DFT results

HSE gives CaMgAsI (P-3m1, trigonal) a calculated minimum direct band gap of 3.17 eV, a mass density of 3.53 g cm⁻³ and a decomposition energy ΔE_d (compound minus competing phases) of 7 meV per atom. HSE06+D3 predicts that alpha-iron sesquioxide (R-3c, rhombohedral) has a calculated minimum direct band gap of 3.43 eV and a mass density of 5.36 g cm⁻³. In experiments on it, the smallest direct gap is 2.58 eV (corundum, photoelectrochemical spectral response) and the density is 5.2 g/cm³ (haematite). HSE predicts that Sr3MnAsF5 (P6_3mc, hexagonal) has a calculated minimum direct band gap of 2.37 eV, a mass density of 4.35 g cm⁻³ and a decomposition energy ΔE_d (compound minus competing phases) of 80 meV per atom. HSE predicts that CsHgBi (Cmcm, orthorhombic) has a calculated minimum direct band gap of 1.11 eV and a calculated E_g (with SOC) of 1.06 eV. HSE predicts that KBa2SrCrTiRu2O12 (Cmme, orthorhombic) has a calculated minimum direct band gap of 1.87 eV. r2SCANh predicts that Li5MgMnN4 (Pmmn) has a calculated minimum direct band gap of 1.81 eV and a mass density of 2.73 g cm⁻³. HSE predicts that ZnGaAlAs2S (P3m1, trigonal) has a calculated minimum direct band gap of 1.68 eV, a mass density of 4.32 g cm⁻³ and a decomposition energy ΔE_d (compound minus competing phases) of 8 meV per atom. HSE gives Ba2GeS4 (Pnma, orthorhombic) a calculated minimum direct band gap of 3.38 eV.